Task: estimate the r²SCAN+rVV10 result for orthorhombic BaMnSn2Se4 in Cmcm, orthorhombic.
Answer: dE_g/dP -88.9 meV/GPa, calculated derivative of the band gap with respect to ln V 4.21 eV, calculated hydrostatic deformation potential of the lowest direct gap (dE/d ln V) 4.21 eV, fractional change in magnetic moment per fractional change in volume 0.11 and bulk modulus 47.4 GPa